Computed values

Zn₃Cu₄ (I4/mmm)
functional: PBEsol
DOS near EF (about ±0.4 eV): 0.263 states/eV per atom

Al₂Ca₆O (C2/m), sulfur atom occupying an oxygen lattice site (SO), 1-in-4 replacement
functional: r²SCAN+D3(BJ)
DOS near EF (about ±0.4 eV): 0.703 states/eV per atom

Cu₃AsS₄ (P-43m), tin atom occupying a sulfur lattice site (SnS), 1-in-16 replacement
functional: HSE06
DOS near EF (about ±0.4 eV): 0.117 states/eV per atom

La₅Sb₃Br (P6₃/mcm), neutral bromine-site vacancy (VBr), 36-atom simulation cell
functional: HSE06
DOS near EF (about ±0.4 eV): 0.644 states/eV per atom

MgCa₄ (I4/m), neutral magnesium-site vacancy (VMg), 25-atom simulation cell
functional: r²SCAN+D3(BJ)-ATM
DOS near EF (about ±0.4 eV): 1.074 states/eV per atom

LaRhPdSi2 (I-4m2)
functional: r²SCAN+SOC
DOS near EF (about ±0.4 eV): 0.689 states/eV per atom

AuRu₂Y₃ (P4/mmm)
functional: r²SCAN+SOC
DOS near EF (about ±0.4 eV): 0.471 states/eV per atom

Nb₂CSi (P6₃/mmc)
functional: r2SCAN
DOS near EF (about ±0.4 eV): 0.350 states/eV per atom

A15 SnTa₃, ruthenium atom occupying a tin lattice site (RuSn), 1-in-8 replacement
functional: optPBE-vdW
DOS near EF (about ±0.4 eV): 0.943 states/eV per atom

MoV₃ (Fm-3m), tungsten atom occupying a molybdenum lattice site (W_Mo), 1-in-8 replacement
functional: v2-sregTM
DOS near EF (about ±0.4 eV): 1.402 states/eV per atom

Al₄Au₃MgSr₂ (C222), silicon atom occupying an aluminum lattice site (SiAl) (site 1 of 3), 1-in-12 replacement
functional: WC
DOS near EF (about ±0.4 eV): 0.468 states/eV per atom

WNb₃ (R-3m)
functional: r²SCAN+SOC
DOS near EF (about ±0.4 eV): 1.086 states/eV per atom